* La2MgPt6B in R-3m, no. 166: r²SCAN D(E_F) 0.29 per eV per atom
* PdAu5Bi4 in I4: r²SCAN D(E_F) 0.43 per eV per atom